zinc-blende GaP [F-43m], substitutional N on the P site (N(P)), in its lowest form at each charge by HSE06 (remark: not checked against measurements) => V_rel (q = 0) -22.6 Å³, biaxial strain coefficient of the formation energy, (001) plane, tensile strain positive, charge state q = 0 141 meV/%, strain derivative of the defect formation energy under uniaxial tension along [110], charge state 0 69 meV/%
*CH3N → *CH2N + *H on the Hf/N-terminated HfN(100) facet by r²SCAN+rVV10//rev-vdW-DF2 (remark: not checked against measurements; the program warned about an electronic state) => energy change of the surface reaction, each species adsorbed on its own 0.07 eV
bixbyite In2O3, substitutional Mo on the In site (Mo(In)), charge +3, on the In site with 6 O at 2.13 to 2.23 Å, atom: O with 1 Mo at 1.86 Å and 3 In at 2.36 to 2.44 Å, 1.9 Å from the defect by HSE06 ΔSCF on r²SCAN geometries (remark: such values missed their lab check) => EB(O 1s) − EB(O 1s, perfect crystal) 2.04 eV
SiO2(101) (α-cristobalite, 4.9 single silanols/nm²), band of the torsion of OH bonded to Si (one mode per cell) at the reacting site before the step O-Hf(C5H5)(NMe2)2* → O-HfH(C5H5)(NMe2)* + MeN=CH2 (earlier: HfCp(NMe2)3 binds at O-H and loses NMe2 as HNMe2), 1.6 nm² cell by rev-vdW-DF2 (remark: such values missed their lab check in r2SCAN+rVV10) => harmonic vibrational frequency 1006 cm^-1